Li3VO4·8H2O (P1) / hybrid DFT (HSE06) / calculated bandgap 5.77 eV
Rb2USe2S2 (Immm) / hybrid DFT (HSE06) / calculated bandgap 1.17 eV
Mg3CrBr8 (C2/m) / hybrid DFT (HSE06) / calculated bandgap 2.59 eV
LuHS (P-6m2) / hybrid DFT (HSE06) / calculated bandgap 2.30 eV
Tl2Po5 (C2/m) / hybrid DFT (HSE06) / calculated bandgap 0.00 eV
Ca3IrO6 (P21/c) / hybrid DFT (HSE06) / calculated bandgap 1.83 eV
(NH4)2S5 (P21/c) / hybrid DFT (HSE06) / calculated bandgap 3.16 eV
C12H16Cl2N4O5 (P-1) / hybrid DFT (HSE06) / calculated bandgap 3.64 eV